Computed values

optB86b-vdW on r²SCAN geometries gives La dissolved in ScAl3 in No. 221 (chemical-potential range limited by precipitation of the pure elements or by vacancies forming spontaneously, without other compounds as competing phases) (remark: the same calculation in r2SCAN missed its lab check) an activation energy for Al-vacancy-mediated diffusion at equilibrium under Al-rich conditions, referenced to the most stable site of 5.74 eV and a Q (V_Al mechanism, equilibrium, Sc-rich, from the most stable site) of 2.54 eV.
RPBE on r²SCAN geometries predicts that Mn dissolved in AlNi in No. 221 (chemical-potential range limited by precipitation of the pure elements or by vacancies forming spontaneously, without other compounds as competing phases) (remark: the same calculation in r2SCAN missed its lab check) has a Q (V_Al mechanism, equilibrium, Ni-rich, from the most stable site) of 2.69 eV and an activation energy for Al-vacancy-mediated diffusion at equilibrium under Al-rich conditions, referenced to the most stable site of 4.35 eV.
RPBE on r²SCAN geometries predicts that Pd dissolved in Al2Cu in No. 140 (chemical-potential range limited by precipitation of the pure elements or by vacancies forming spontaneously, without other compounds as competing phases) (remark: the same calculation in r2SCAN missed its lab check) has a Q (V_Al mechanism, equilibrium, Cu-rich, from the most stable site) of 1.95 eV and an activation energy for Al-vacancy-mediated diffusion at equilibrium under Al-rich conditions, referenced to the most stable site of 2.86 eV.
PBEsol on r²SCAN geometries gives Pt dissolved in Al3Ti in No. 139 (chemical-potential range limited by precipitation of the pure elements or by vacancies forming spontaneously, without other compounds as competing phases) (remark: the same calculation in r2SCAN missed its lab check; this route is in doubt) a Q (V_Al mechanism, equilibrium, Ti-rich, from the most stable site) of 3.11 eV and an activation energy for Al-vacancy-mediated diffusion at equilibrium under Al-rich conditions, referenced to the most stable site of 4.30 eV.